First-principles data

orthorhombic MoP<sub>2</sub> [Cmc2<sub>1</sub>, orthorhombic], (010) face, 11.2 Å thick film; PBEsol; vacuum work function: 4.83 eV
tetragonal CuSnO<sub>2</sub> [P4mm, tetragonal], two-dimensional crystal, 1-layer slab; LDA (remark: doubtful); vacuum work function: 5.13 eV
Pt [Fm-3m], (001) surface, 15.6 Å film; LDA; vacuum work function: 6.01 eV; vs experiment: Pt (Fm-3m): work function 5.3 eV (in vacuum)
W2MoSi6 [C222], (001) surface, 19.8 Å film; PBE; vacuum work function: 4.27 eV
monoclinic PdTiSi<sub>2</sub> [P2<sub>1</sub>/m, monoclinic], (010) face, 7.0 Å thick film; LDA; vacuum work function: 4.73 eV
NiSi, thin (001)-oriented layer, about 9 Å thick, with platinum in place of the outermost nickel; r2SCAN; vacuum work function: 4.93 eV
SnHfS<sub>2</sub>SeTe, two-dimensional crystal; HSE03 (remark: doubtful); vacuum work function: 5.29 eV
SnTiSSe<sub>3</sub>, phosphorus atom occupying a sulfur lattice site in a sheet, 1/6 substitution; r2SCAN; vacuum work function: 6.03 eV
MnCoAlSi [F-43m], (110) surface, 7.9 Å film; r2SCAN (remark: doubtful); vacuum work function: 4.79 eV
O1-TiLiS<sub>2</sub>, (10-10) face, 14.7 Å thick film; PBE; vacuum work function: 4.60 eV
cubic SrB<sub>6</sub> [Pm-3m, cubic], (110) face, 14.7 Å thick film; PBEsol; vacuum work function: 4.96 eV; vs experiment: SrB6 (Pm-3m): work function 2.67 eV (thermionic emission)
tetragonal Al<sub>2</sub>CuCo [P4/mmm, tetragonal], (110) face, 8.1 Å thick film; LDA (remark: doubtful); vacuum work function: 4.95 eV
beta-MoGe2 [I4/mmm], (110) surface, 11.8 Å film; r2SCAN; vacuum work function: 4.27 eV
Th2S3-type Ti<sub>2</sub>O<sub>3</sub>, (100) face, 7.9 Å thick film; PBE; vacuum work function: 4.37 eV; vs experiment: Ti2O3 (R-3c): work function 3.9 eV (single crystal, (10-12) face, UHV cleaved)
Fe4Co [R-3m], (0001) surface, 8.2 Å film; PBE; vacuum work function: 3.84 eV
FeSi-type CrSi, (001) face, 9.1 Å thick film; PBE (remark: doubtful); vacuum work function: 4.35 eV; vs experiment: CrSi (P213): work function 3.47 eV (298 K)
Nb2AsP [Imm2], (010) surface, 8.5 Å film; PBE; vacuum work function: 4.56 eV
hexagonal AgCo [P-6m2, hexagonal], (11-20) face, 6.8 Å thick film; LDA; vacuum work function: 4.63 eV
Nb4AlTe8 [F-43m], (001) surface, 16.9 Å film; PBE; vacuum work function: 4.78 eV
BiSbSTe<sub>2</sub>, phosphorus atom occupying a tellurium lattice site (next to 2 Bi and 1 Sb) in a sheet, dopant: P, 25%; LAK (remark: doubtful); vacuum work function: 5.03 eV
fcc Ag, (001) face, 12.4 Å thick film; PBEsol; vacuum work function: 4.38 eV; vs experiment: work function 4.64 eV (fcc, single crystal, (001) face)
trigonal WHfN<sub>2</sub> [P-3m1, trigonal], (10-10) face, 10.1 Å thick film; PBE; vacuum work function: 3.12 eV
trigonal NbSi<sub>2</sub>C<sub>3</sub> [P3m1, trigonal], (11-20) face, 7.9 Å thick film; PBEsol; vacuum work function: 4.23 eV
monoclinic Pt<sub>4</sub>Se<sub>7</sub>Te [Cm, monoclinic], two-dimensional crystal, N = 2 layers; PBE+D3(BJ) (remark: doubtful); vacuum work function: 4.93 eV